First-principles data

Au2Ag4InSn3 (Amm2); PET-OMat-S (machine-learned potential) (remark: doubtful: the cell and its end members may not have kept one structure); excess enthalpy over a mechanical mixture of I4mm AuAg2In2 and I4mm AuAg2Sn2 9.857 meV per atom